First-principles data

| formula | system | functional | remark | result |
|---|---|---|---|---|
| fluorinated beta-Ga2O3(010), 11.6 F/nm² | reaction Ga* + 3 F* + CF3COOH(g) → Ga vacancy + GaF2(CF3COO)(g) + HF(g) at a top Ga atom (originally bonded to 3 F and 2 O), 1.37 nm² slab cell | RPBE//r2SCAN+rVV10 | r2SCAN+rVV10 missed its lab check on which materials etch; the surface is metastable, as it has a lower form | overall reaction energy per atom removed 2.06 eV |
| HF adsorbed on Ru(0001) with an F precoverage of 11.8 nm⁻² | slab cell with a surface area of 1.02 nm² | optB88-vdW//rev-vdW-DF2 | the same calculation in rev-vdW-DF2 missed its lab check on clean surfaces; an adsorbed state may be short-lived | adsorption energy (negative if bound) -0.66 eV |
| bare Pd(111) slab | surface Pd atom (bonded to H and 9 Pd; level with the adsorbate-free surface's top heavy atom; one of 5 alike) beside reacted SiH2Cl2 (split into Cl2Si (on Pd) and 2 × H (on Pd)), adsorbed at an areal density of 0.95/nm² | r2SCAN on r2SCAN+rVV10 geometries | other products may be lower | Bader charge of Pd (ground state) 0.01 e; Bader charge of Pd (with the core hole, counting its charge) 0.19 e; range of the initial-state Pd 3d5/2 shifts over the like atoms (highest less lowest) 0.10 eV |
| H-doped ZnO (P63mc, 1.39% of O sites substituted, 5.9×10²⁰ cm⁻³) | non-SOC calculation, ordered array of neutral impurities, host at its undoped r2SCAN lattice constants | TASK on r2SCAN geometries | the same calculation in HSE06 missed its lab check | optical effective mass along c (undoped host with as many electrons in rigid bands) 0.386 m_e; optical effective mass perpendicular to c (undoped host with as many electrons in rigid bands) 0.404 m_e |